formula & case & functional & site spin magnetisation (Voronoi-cell integration) [electrons] \\
\hline
baddeleyite-type HfO$_2$ & pair made of a F-for-O substitution and a Nb-for-Hf substitution, charge 0, spin 1, on the O site with 3 Hf at a mean 2.08 Å, about C1 symmetry, nucleus: Hf with 7 O at 2.04 to 2.26 Å, 3.33 Å from the atom with the most spin & PBEsol on HSE06 geometries & 0.022 \\